Calculated properties

[r²SCAN+rVV10] non-polar orthorhombic (Pbcn) HfO2 with Gd on 12.5% of the cation sites and F on 6.25% of the anion sites, stress-free, one quasi-random Hf28Gd4O60F4 cell: effective coordination number of F = 3.1, mean bond length at F sites = 2.229 Å